First-principles data

## Si (space group Fd-3m), Cd on Si's site at the 30° Shockley partial, Burgers vector 1/6⟨112⟩, line along ⟨110⟩, glide plane (111), core structure: glide set, with its core atoms paired along the line, one defect per 15.4 Å of line
HSE06 on r2SCAN geometries results
remark: the same calculation in r2SCAN missed its lab check
defect–dislocation binding energy at midgap EF, q = 0 at the core and q = -1 in the bulk, positive for attraction: 1.19 eV
dislocation binding energy of the defect with charge 0, positive if attractive: 1.30 eV
dislocation binding energy of the defect with charge -1, positive if attractive: 0.98 eV

## indium phosphide (space group F-43m, cubic), Fe substituting for In at the In core of a 30° Shockley partial, Burgers vector 1/6⟨112⟩, line along ⟨110⟩, glide plane (111), core structure: glide set, with its core atoms paired along the line, one defect per 16.7 Å of line
r2SCAN results
remark: this method missed its lab check in Si
dislocation binding energy of the defect with charge 0, positive if attractive: 0.26 eV